Computed values

| formula | symmetry | functional | remark | ΔH_mix relative to Pb₄SSeTe₂ (Pmmm) and Cd₄SSeTe₂ (Pmmm) [meV atom⁻¹] |
|---|---|---|---|---|
| Cd₃PbSSeTe₂ | Fmmm, No. 69 | PET-OMAD-S (machine-learned potential) | doubtful: the cell and its end members may not have kept one structure | -10.73 |
| Cd₅Pb₃S₂Se₂Te₄ | Fmmm, No. 69 | r2SCAN | doubtful: the cell and its end members may not have kept one structure | 42.14 |